Simulation summary

Compound & Case & Functional & Remark & Result \\
\hline
amorphous In-Ga oxide (In:Ga = 3:1) & O atom (bonded to 2 In and 1 Ga at 1.81 to 2.13 Å), defect-free, quenched sample 6 & LAK on r2SCAN geometries & such values missed their lab check; a learned potential made the glass & ¹⁷O quadrupolar coupling constant C_Q 4.99 MHz \\
aluminium nitride & Li substituting for Al (Li_Al), q = 0, S = 1, approx. Cs point group & r2SCAN on HSE06 geometries & - & total spin population on the Al atoms -0.01 electrons; total spin population on the Li atoms 0.06 electrons; total spin population on the N atoms 1.95 electrons \\
atomic H adsorbed on Ni-terminated δ-Ni2Si(100) (axes b < a < c) precovered with 3.8 SiCl per nm² & A = 1.05 nm² & rev-vdW-DF2 & - & total net Bader charge summed over the adsorbate atoms -0.19 e; ΔΦ (after minus before adsorption) -0.01 eV; highest harmonic wavenumber of the adsorbate 1333 1/cm \\
hydroxylated β-Ga2O3(010) surface with 5.8 terminal and 5.8 bridging OH groups per nm² & C atom (in C9H21O3Ti; bonded to H, O and 2 C; C-O 1.41 Å, C-C 1.52 Å) of the adsorbed product of the step O-H* + Ti(OiPr)4 → O-Ti(OiPr)3* + iPrOH, surface coverage 0.73 nm⁻² & PBEsol ΔSCF on r2SCAN+rVV10 geometries & not checked against measurements; the product may have lower forms & core-level C 1s binding-energy shift (relative to C bonded to H, O and 2 C in gaseous Ti(OiPr)4) 0.18 eV \\
In2O3(001) (bixbyite, Ia-3) with an amorphous Al2O3 overlayer & O atom (bonded to 3 Al at 1.73 to 1.94 Å; 2.1 Å from the defect's centre; 2.4 Å into the amorphous Al2O3 from the interface) at an O vacancy (charge +2; 1.9 Å into the amorphous Al2O3 from the interface) in a stack & PBEsol ΔSCF on HSE06 geometries & atoms' shifts narrowly missed their lab check; one small model of the interface; includes a wider rearrangement of the stack & defect-induced shift in the O 1s binding energy of the same atom 0.47 eV; contribution of initial-state effects to the oxygen 1s XPS shift compared with the same atom without the defect 0.59 eV; final-state relaxation contribution to the O 1s BE shift vs. the same atom with no defect -0.12 eV \\
a-In–Ga–Zn–O with cation ratio In:Ga:Zn = 2:1:1 & O atom (of those within 4 Å) whose 1s level changes most at an O vacancy (charge 0) & r2SCAN with half a core hole & such values missed their lab check; a learned potential made the glass; some sites may ionize in a larger cell; some sites include a lasting rearrangement of the glass & O K-edge onset shift relative to the same atom without the defect, averaged over the 3 sites bonded to 3 In and 1 Zn -0.15 eV; O K-edge XAS onset shift versus the same atom in the defect-free cell, averaged over 3 sites with 4 In neighbours -0.20 eV; average defect-induced shift in the absorption onset of the O K edge, same atom with and without the defect, for the 3 absorbing sites bonded to 1 In, 1 Ga and 2 Zn -0.25 eV; O K-edge absorption centroid shift relative to the same atom without the defect, averaged over 33 sites -0.14 eV; shift in the centre of gravity of the O K-edge absorption with respect to the same atom in the absence of the defect, minimum across 33 sites -0.64 eV; shift in the center of gravity of the O K-edge absorption spectrum relative to the same atom in the defect-free structure, highest value among 33 sites 0.42 eV \\
amorphous In-Zn oxide (In:Zn = 1:2) & O atom (bonded to 1 In and 2 Zn; to 2 In and 2 Zn without the defect; 1.74 Å from the defect) at interstitial H (charge -1; as a hydroxyl; nearest metals Zn at 2.3 Å, Zn at 2.4 Å, In at 2.8 Å, Zn at 3.0 Å and In at 3.0 Å) & LAK on r2SCAN geometries & such values missed their lab check; a learned potential made the glass; it may ionize in a larger cell; metals trap two of the electrons, and in HSE06 such forms are almost never as stable as charge +1 & ¹⁷O quadrupolar coupling constant C_Q -1.54 MHz \\
W(110)/m-HfO2(010)/W(110) (+5.6 O/nm²) & W atom (bonded to 1 O at 2.04 Å and 10 W at 2.71 to 3.18 Å; bonded to the added O; 4.4 Å into the electrode from the electrode's other outer plane) at interstitial O (3.5 Å into the electrode from the electrode's outer plane) in a stack & LAK ΔSCF on r2SCAN geometries & atoms' shifts narrowly missed their lab check; one small model of the interface & Fermi-level-referenced W 4f7/2 binding energy (calibrated with one measured line) 31.40 eV; W 4f core-level shift (CLS) referenced to the mean binding energy within the electrode in the absence of the defect 0.24 eV \\